DFT results

As substituting for one Rh atom in the first layer of the Rh(100) surface / r2SCAN+rVV10 on rescaled rev-vdW-DF2 geometries (remark: the same calculation in rev-vdW-DF2 missed its lab check on pure metals) / formation energy of substitutional As at the Rh site relative to AsH3(g) − 3/2 H2(g) and Rh(s) -2.43 eV / impurity segregation energy, E(this site) − E(same site type 3.7 Å deep) -1.75 eV
oxygen atom transfer between RuOF4 and CO to give RuF4 and CO2 in the gas phase / PW6B95-D3(BJ)//ωB97X-D3(BJ) (remark: the same calculation in ωB97M-V missed its lab check on transition metals' reaction enthalpies) / ΔH_rxn at 298 K -232.4 kJ mol⁻¹
gaseous ZnEt(iPr)⁺, doublet, cation of: ethyl(isopropyl)zinc / ωB97X-D3(BJ) / shortest Zn–C bond length (central atom to ligand) 1.982 Å / maximum centre-to-ligand Zn–C distance 2.151 Å / bond angle ∠(C–Zn–C) 179 degrees
SiCl3F adsorbed on Ru/Si-terminated CsCl-type RuSi(110) / rev-vdW-DF2 / ZPE change on adsorption 0.02 eV / net QTAIM charge on the adsorbate -0.04 e / work function change upon adsorption at one adsorbate per 0.97 nm² -0.14 eV / wavenumber of the stiffest harmonic adsorbate mode 901 cm-1
the reaction ScI3* + Al* → ScI2* + AlI* on Al/Sc-terminated Al3Sc(111) / harmonic transition-state theory on r2SCAN+rVV10//rev-vdW-DF2 (remark: the same calculation in rev-vdW-DF2 missed its lab check on barriers) / log10 of the forward rate constant in s⁻¹ at 200 °C, per site at unit coverages 3.0 / log10 of the forward rate constant in s⁻¹ at 300 °C, per site at unit coverages 4.6 / log10 of the forward rate constant in s⁻¹ at 400 °C, per site at unit coverages 5.7 / log10 of the reverse reaction rate per site in s⁻¹ at unit coverages and 300 °C 11.8
diamond (C), point defect Pd_C, q = +1, 1 unpaired spin, without phonon-carrier scattering / HSE06 (partly with r2SCAN force constants) + T-matrix and Boltzmann transport (remark: the same calculation in r2SCAN missed its lab check on dopants that give free carriers; leaves out scattering by the defect's spin or reorientation; rough, as its spin state depends on the k-points) / number density of defects degrading the 300 K lattice thermal conductivity by 10% 1e+18 cm⁻³ / number density of defects degrading the 300 K lattice thermal conductivity by 50% 1.4e+19 cm⁻³
partially Br-substituted Si(111):H (one H per top Si atom, 5.2 H nm⁻² exchanged for Br), reaction H(surface) + 1/2 Br2(g) → Br(surface) + 1/2 H2(g), surface unit cell of 1.15 nm² / HSE06//r2SCAN+rVV10 (remark: r2SCAN+rVV10 missed its lab check on metals) / mean differential reaction energy over the range from zero to this coverage -1.18 eV
amorphous In-Ga-Zn oxide (In:Ga:Zn = 2:3:1), O atom (bonded to 2 Ga and 1 Zn; 3.14 Å from the defect) at interstitial H (charge +1; as a hydroxyl; nearest metals Ga at 2.4 Å, Ga at 2.7 Å, In at 2.7 Å, Zn at 2.8 Å and Ga at 2.9 Å) / LAK on r2SCAN geometries (remark: such values missed their lab check; a learned potential made the glass) / ¹⁷O C_Q 5.29 MHz